* α-cristobalite SiO2(101) with a surface NH2 density of 4.9 nm⁻², reaction N-H* + MoCl5 → N-MoCl4* + HCl, 1.63 nm² slab cell, gas phase at 10 Pa: transition-state theory on optB88-vdW//r2SCAN+rVV10 (remark: r2SCAN+rVV10 missed its lab check on sticking probabilities; the adsorbed by-product has given its proton to another atom; the slab has a lower form; the surface is metastable, as it has a lower form) log10 of the net rate per site in s⁻¹, ignoring competing reactions (150 °C) 4.1, log10 of the net rate per site in s⁻¹, ignoring competing reactions (250 °C) 4.1, log10 of the net rate per site in s⁻¹, ignoring competing reactions (350 °C) 4.1, log10 of the net rate per site in s⁻¹, ignoring competing reactions (450 °C) 4.1